Simulation summary

Calculations on the reaction Al(acac)* + F* + Sn(acac)2(g) → Al(acac)2* + SnF(acac)(g) at a top Al atom (originally bonded to 5 F) on AlF3 in the amorphous phase (1.39 nm² cell) with HSE06-D3(BJ)//r2SCAN+rVV10 (remark: not checked against measurements; crowded by its periodic images; one site of one small amorphous model) yield a reaction energy of the ligand's uptake of -0.92 eV.